First-principles data

CaINSr (space group P63mc) was studied in DFT-PBEsol (remark: doubtful), where its directional harmonic mean hole mass ⟨1/mh*⟩⁻¹ equals 5.762 mₑ.